Calculated properties

transition-state theory on rev-vdW-DF2//r2SCAN+rVV10 predicts that the ligand transfer O* + COF2 → O-COF* + F*, which hands F to a top Ti atom (originally bonded to 5 O) on bare rutile TiO2(110) (1.15 nm² cell) (remark: not checked against measurements; sensitive to the slab's thickness) has a log10 of the reaction rate per free site (s⁻¹) from the gas at 1 Torr and 150 °C of 0.5, a log10 of the reaction rate per free site (s⁻¹) from the gas at 1 Torr and 250 °C of 0.3, a log10 of the reaction rate per free site (s⁻¹) from the gas at 1 Torr and 350 °C of 0.2, a log10 of the rate constant (s⁻¹) from the adsorbed state at 150 °C of 3.0, a log10 of the rate constant (s⁻¹) from the adsorbed state at 250 °C of 4.9 and a log10 of the rate constant (s⁻¹) from the adsorbed state at 350 °C of 6.1.
HSE06 ΔSCF predicts that an Al atom (bonded to 5 O at 1.86 to 1.98 Å; 1.8 Å from the defect's centre; 4.8 Å into the amorphous Al2O3 from the interface) at an O vacancy (charge 0; 4.3 Å into the amorphous Al2O3 from the interface) in a stack of Al$_2$O$_3$ layer on the (001) surface of silicon (remark: atoms' shifts narrowly missed their lab check; one small model of the interface; the frozen core made Al's shifts 12% off in test molecules) has an Al 2p chemical shift from the average binding energy in the bulk-like region of the amorphous Al$_2$O$_3$ in the absence of the defect of -0.68 eV.
DFT (LDA) gives monoclinic ZrO$_2$, space group P21/c, with Zn on 6.25% and Mo on 6.25% of cation sites (fully relaxed, single Zr$_{28}$Zn$_2$Mo$_2$O$_{64}$ SQS) (remark: not checked against measurements) a minimum pseudocubic lattice parameter of 5.065 Å, a pseudocubic lattice parameter b$_{pc}$, with a$_{pc}$ ≤ b$_{pc}$ ≤ c$_{pc}$ of 5.161 Å and a long-axis lattice parameter of the pseudocubic cell of 5.217 Å.
B3LYP-D4/C-PCM with no outer waters gives Pb(SO$_4$)$_2$(H$_2$O)$_3$²⁻ (aq) (roughly square pyramidal, singlet, ligand bound by 2 sulfuryl O; ligand, in any protonation state: sulfate) a shortest bond length from Pb to the ligand's sulfuryl O of 2.502 Å, a longest bond length from Pb to the ligand's sulfuryl O of 2.514 Å, a min. Pb–water bond length of 2.462 Å and a largest Pb–O$_w$ bond distance of 2.681 Å.
HSE06 on r2SCAN geometries gives an In atom (bonded to 6 O; 3.22 Å from the defect) at an O vacancy holding two H (charge +2; as one H on metal and a hydroxyl; the missing O was bonded to 2 In and 2 Ga; nearest metals Ga at 1.9 Å, In at 2.2 Å, In at 2.3 Å, Ga at 3.3 Å and Ga at 3.5 Å) in amorphous In-Ga oxide (In:Ga = 2:1) (remark: such values missed their lab check, which had only other elements; a learned potential made the glass) a C_Q (e²qQ/h) of ¹¹⁵In of 334 MHz.
rev-vdW-DF2 gives an ordered monolayer of the thiol C11H22S (R-SH → RS* + H*, R = undec-10-enyl, H* on a surface anion) on bare GaN(10-10) (remark: not checked against measurements; a small difference, which magnifies errors) a reaction energy per additional molecule as coverage goes from 2.43 to 3.04 nm⁻² (negative if favourable) of -3.9 eV and a reaction energy per additional molecule as coverage goes from 3.04 to 4.06 nm⁻² (negative if favourable) of -3.4 eV.
DFT-r2SCAN gives Ge on Y's site next to interstitial H in cubic Y2O3 [Ia-3] (charge +2, C1 symmetry, local vibrational mode: the 2nd highest of 3 found about its light atoms, a bend or wag of H across its bond to O) a Δω$_{harm}$ (H→D at the defect) of -244.8 cm⁻¹, a ν(H)/ν(D) (harmonic, H → D at the defect) of 1.341 and a change in harmonic vibrational frequency on ¹⁸O labelling of one ¹⁶O lying 0.99 Å from the H of the defect of -2.4 cm⁻¹.
HISS gives an O vacancy near the interface of orthorhombic HfO$_2$(100) on amorphous SiO$_2$ (0.7 Å from interface 1 on the orthorhombic HfO$_2$ side, site coordinated by 2 Hf) (remark: one site in one model; the same calculation in HSE06 missed its lab check) an ε(+1/0) above the valence band of orthorhombic-phase HfO$_2$ of 5.60 eV.
r2SCAN+rVV10 gives the reaction SiHCl3(g) → SiCl3* + H* (dissociative adsorption; SiCl3 goes to the Sn atom and H to the Ge atom) at the two atoms of one dimer (bare Ge and bare Sn) on clean Ge(001)-2×1 (2.56 nm² cell) a zero-point vibrational contribution to the activation energy out of the adsorbed precursor state of -0.08 eV, a ZPE contribution to the saddle-point energy relative to the separated reactants of -0.07 eV, a change in the pre-reaction adsorption energy on including ZPE of 0.01 eV and a change in zero-point energy from the separated reactants to the product of -0.01 eV.
r2SCAN on HSE06 geometries gives technetium incorporated on the indium sublattice in bixbyite In$_2$O$_3$ (charge +3, spin 1/2, on the In site with 6 O at a mean 2.19 Å, about C2 symmetry, nucleus: O with 4 In at 2.12 to 2.24 Å, 4.2 Å from the atom with the most spin, mean of 2 alike) (remark: in a test radical the isotropic part was over 25% off the all-electron value) a ¹⁷O A$_{iso}$ of -4.37 MHz and a ¹⁷O anisotropic HFCC A$_{aniso}$ (A∥ = A$_{iso}$ + 2A_aniso) of -1.62 MHz.
PBEsol on HSE06 geometries predicts that germanium incorporated on the phosphorus sublattice in zincblende GaP [F$\bar{4}$3m] (charge 0, spin 1/2, about C1 symmetry, nucleus: Ga with 3 P at 2.36 to 2.37 Å and 1 Ge at 2.38 Å, 2.38 Å from the atom with the most spin) (remark: sensitive to the k-mesh) has a spin-up minus spin-down electron count in the atom's Voronoi cell of 0.003 electrons.
DFT-r2SCAN predicts that an H atom (neighbours In at 1.75 Å (which has 5 O), Ga at 1.81 Å (4 O); nearest O at 2.19 and 2.49 Å) at interstitial H (charge -1; as H on metal; nearest metals In at 1.7 Å, Ga at 1.8 Å, Ga at 2.5 Å, Zn at 3.1 Å and Ga at 3.4 Å) in a-In–Ga–Zn–O with cation ratio In:Ga:Zn = 1:2:1 (remark: such values missed their lab check, which had only other elements; a learned potential made the glass; usually not the lowest form at this charge; includes a lasting rearrangement of the glass) has a quadrupolar coupling C_Q(²H) of 0.063 MHz and an EFG tensor asymmetry of 0.47.
r2SCAN ΔSCF on r2SCAN+rVV10 geometries predicts that a surface N atom (bonded to 4 Al; 0.1 Å below the adsorbate-free surface's top heavy atom) beside the adsorbed product of the step TiCl4 → TiCl3* + Cl* on bare, unpassivated (10$\bar{1}$0) AlN (surface concentration Γ = 1.08 nm⁻²) (remark: its lab check passed, but had no case like this; the product may have lower forms) has a binding energy E$_b$ of the nitrogen 1s level with respect to the vacuum level of the surface without adsorbates (calibrated to one measured line) of 401.02 eV, a N 1s chemical shift referenced to the substrate's own N 1s line of -0.09 eV, a N 1s core-level shift excluding final-state screening, relative to the same line of the substrate of -0.18 eV and a N 1s core-level shift from the substrate line (final-state part only) of 0.09 eV.
PBE0-D3(BJ)//ωB97X-D3(BJ) gives the gas-phase protolysis MoCl3I2 + HI → MoCl2I3 + HCl (remark: the same calculation in ωB97M-V missed its lab check on transition metals' reaction enthalpies) a Δ$_r$H(298 K) of -8.0 kJ mol⁻¹.
r2SCAN-D4//ωB97X-D3(BJ) (ωB97X-V for some structures) gives the ligand-exchange pathway from WHBr$_4$ + BH$_3$ to WH$_2$Br$_3$ + BH$_2$Br in the gas phase (remark: not checked against measurements; a far lower saddle may exist; strong spin-orbit coupling is left out) a relative enthalpy of the transition state at 298 K, doublet path, step 2/2, versus separated reactants of -37.2 kJ mol⁻¹.
r2SCAN molecular dynamics gives the recoil ejection of H from the surface of non-crystalline SiO$_2$ with OH, rearranged, then with added HCl at an areal density of 0.7 nm⁻² (kick along the outward normal to the H atom and not to its ligands, which has 1 H-Cl bond to the surface or its ligands and lies 0.71 Å below the highest atom, 1.45 nm² cell at 0 K, one trajectory after a recoil of 6.091 eV, the departing fragment being the kicked atoms with any ligands that hung on them, less any that have broken away) (remark: a learned potential made the glass) a peak retarding force on the leaving fragment of 0.03 eV/Å and an upward displacement of the departing fragment at the peak retarding force of 0.02 Å.
CCSD(T)//ωB97X-D3(BJ) predicts that the ligand-exchange pathway from VCl$_4$ + Zn(C$_2$H$_5$)$_2$ to V(C$_2$H$_5$)Cl$_3$ + Zn(C$_2$H$_5$)Cl in the gas phase (remark: not checked against measurements) has a Δ$_r$H(298 K) of -56.0 kJ mol⁻¹.
r2SCAN+rVV10//rev-vdW-DF2 gives dissociation of adsorbed Si$_2$Cl$_6$ into 2 SiCl$_3$* on Si-terminated NiSi$_2$(111) precovered with 5.2 CO nm⁻² (slab area 1.15 × 10⁻¹⁴ cm² per cell) (remark: the same calculation in rev-vdW-DF2 missed its lab check on clean surfaces' barriers; only an estimate, as no saddle converged; the clean surface's value is doubtful; it binds differently on the clean surface) a difference in gas-referenced transition-state energy between the covered and clean surfaces (covered − clean) of -0.17 eV.
r2SCAN with HSE06 band edges predicts that nickel incorporated on the niobium sublattice in trigonal LiNbO$_3$ (remark: less sure for a partly filled d or f shell; a charge may not be stable; the host's gap is unsure; this method missed its lab check) has a trap level E$_t$ − E$_v$ (-/2-) of 2.25 eV, a trap depth E$_c$ − E$_t$ (-/2-) of 2.78 eV, a trap level E$_t$ − E$_v$ (2-/3-) of 2.28 eV and a trap depth E$_c$ − E$_t$ (2-/3-) of 2.75 eV.
HISS predicts that a Ga vacancy near the interface of SiO$_2$ on the polar faces of Al$_{0.25}$Ga$_{0.75}$N (0.8 Å into the Al0.25Ga0.75N from interface 1, the metal face, (0001), of Al0.25Ga0.75N against SiO2, at a site bonded to 3 N + 1 O) (remark: one site in one model; a metastable level in HSE06; includes a wider rearrangement of the stack; not converged with the cell's size; the same calculation in HSE06 missed its lab check) has an E$_t$ − E$_v$ (0/-1), Al$_{0.25}$Ga$_{0.75}$N of 2.66 eV and an E$_t$ − E$_v$ (-1/-2), Al$_{0.25}$Ga$_{0.75}$N of 2.44 eV.
DFT-r2SCAN predicts that an H atom (of a hydroxyl; nearest O at 1.009 and 1.62 Å; its O has Zn at 1.96 Å (which has 4 O), In at 2.21 Å (6 O), In at 2.39 Å (6 O)) at interstitial H (charge +1; as a hydroxyl; nearest metals Zn at 2.4 Å, In at 2.6 Å, In at 2.7 Å, In at 2.8 Å and Zn at 2.8 Å) in amorphous ternary oxide containing indium and zinc in a mole ratio of 5 to 1 (remark: such values missed their lab check, which had only other elements; a learned potential made the glass) has a quadrupolar coupling C_Q(²H) of 0.171 MHz and an EFG tensor asymmetry of 0.02.
DFT-r2SCAN predicts that an O atom (bonded to 2 Ga and 2 Zn; 2.79 Å from the defect) at interstitial H (charge -1; as H on metal; nearest metals Ga at 1.6 Å, Ga at 2.5 Å, Zn at 2.7 Å, Ga at 2.8 Å and Zn at 3.0 Å) in amorphous ternary oxide containing gallium and zinc in a mole ratio of 1 to 1 (remark: not checked against measurements; a learned potential made the glass; usually not the lowest form at this charge; includes a lasting rearrangement of the glass; without the cell's charged background, about 0.2 eV higher per unit of positive charge; with the core hole its sign may differ) has a ΔE$_B$(O 1s, initial state) with respect to the pristine-film O average of 0.27 eV and an initial-state contribution to the O 1s binding energy shift, referenced to the same atom with no defect present of 0.26 eV.
DFT-r2SCAN predicts that an O atom (bonded to 1 In and 3 Ga; to 1 In and 2 Ga without the defect; 2.97 Å from the defect) at interstitial H (charge -1; as a hydroxyl; nearest metals Ga at 2.3 Å, Ga at 2.5 Å, Ga at 2.6 Å, Ga at 2.7 Å and Ga at 2.9 Å) in amorphous In-Ga oxide (In:Ga = 1:5) (remark: not checked against measurements; a learned potential made the glass; metals trap two of the electrons, and in HSE06 such forms are almost never as stable as charge +1; includes a lasting rearrangement of the glass; without the cell's charged background, about 0.2 eV higher per unit of positive charge; with the core hole its sign may differ) has a ΔE$_B$(O 1s, initial state) with respect to the pristine-film O average of 0.23 eV and an initial-state contribution to the O 1s binding energy shift, referenced to the same atom with no defect present of 0.23 eV.
DFT-HSE06 gives the aluminum–vacancy pair in diamond (C) (charge -2, spin 1/2, about C2h symmetry, nucleus: C with 4 C at 1.52 to 1.55 Å, 1.52 Å from the atom with the most spin, mean of 4 alike) an isotropic ¹³C hyperfine coupling constant of -6.85 MHz, a dipolar ¹³C hyperfine coupling constant T (A∥ = a$_{iso}$ + 2T) of 0.48 MHz, a spin-up minus spin-down electron count in the atom's Voronoi cell of -0.002 electrons, a s-projected spin magnetization within the atom's PAW sphere of -0.001 electrons and a p-orbital spin population in the atom's PAW sphere of -0.004 electrons.
PBEsol + Kubo-Greenwood gives randomly distributed As_Mo substitutional defects in Mo [Im$\bar{3}$m] (concentration of 3.0 per 100 host sites, no thermal vibrations, isotropic average) a residual (zero-temperature) resistivity of 23.6 micro-ohm cm and a residual resistivity per unit defect concentration of 7.9 μΩ cm per % of sites.
PBE0-D3(BJ)//ωB97X-D3(BJ) gives the gas-phase oxidative addition IrH(PF3)3 + Si2H6 → IrH(SiH3)2(PF3)3 (remark: the same calculation in ωB97M-V missed its lab check on transition metals' reaction enthalpies) a Δ$_r$H(298 K) of -195.9 kJ mol⁻¹.
rev-vdW-DF2 gives W(CH$_3$)$_6$ on CH$_3$-precovered (4.8 nm⁻²) Si-terminated tetragonal WSi$_2$(112) (slab area 1.24 × 10⁻¹⁴ cm² per cell) a maximum W-C bond length within the adsorbate of 2.19 Å.
DFT-r2SCAN predicts that the recoil ejection of Hf from the surface of initially bare amorphous HfO$_2$ surface with O replaced by 2 Br (0.8 per nm²) (0 K, 1.19 nm² cell, Hf kicked outward along the normal, 5 Hf-O and 1 Hf-Br bonds to the surface, 1.65 Å below the topmost atom) (remark: a learned potential made the glass) has a mean length of its Hf–O bonds with the surface prior to the kick of 2.10 Å, a length of the Hf-Br bond anchoring it to the surface prior to recoil of 2.70 Å, a net atomic charge from Bader analysis of the Hf atom about to be kicked of 2.53 e, a mean Bader charge on the bonded Br neighbors before the kick of -0.64 e and a mean Bader charge on the bonded O neighbors before the kick of -1.27 e.
B2GP-PLYP-D3(BJ)//ωB97X-D3(BJ) gives the gas-phase dissociative ionization e⁻ + ScCl2(NHtBu) → ScCl2⁺ + NHtBu + 2 e⁻ (remark: not checked against measurements) a 0 K thermochemical limit for the reaction of 11.42 eV.
HSE06 on r2SCAN+rVV10 geometries gives HfO$_2$ (polar orthorhombic, No. 29) doped with La and Nb on 6.25% and 6.25% of the cation sites respectively ((001) film under -2% biaxial strain, one quasirandom Hf$_{28}$La$_2$Nb$_2$O$_{64}$ supercell, lowest of the unconstrained polarization-reversal paths found, 32 f.u. reversed) a theoretical energy band gap (at the transition state) of 4.5 eV.
DFT-r2SCAN gives an added helium atom in amorphous Ti$_{35}$Si$_{22}$N$_{43}$ (mean across models, saddle point controlling the easiest unbounded migration path) (remark: a learned potential made the glass) a distance from He to the nearest host atom of 1.96 Å and a number of nearest neighbors of He of 4.7.
RPBE-D3//r2SCAN+rVV10 gives HBr adsorbed on hydroxylated monoclinic ZrO$_2$($\bar{1}$11), with 2.3 terminal OH, 2.3 bridging OH and 2.3 H$_2$O per nm² (coverage 0.75 per nm², reacted: split into Br (on Zr) and H (on O), 1 Br-H bond opened) (remark: not checked against measurements; other products may be lower) a reactive adsorption energy from the gas (negative if exothermic) of -1.49 eV.